Within DFT-PBEsol, Mo3In [Cmmm] (remark: without LO-TO splitting) is found to have a highest-frequency Γ mode without LO–TO splitting of 249 cm⁻¹. CdCa₂Br₆ [C2/m] was studied in SevenNet-l3i5+D3(BJ) (machine-learned potential), where its ΔHf equals -1.88 eV atom⁻¹.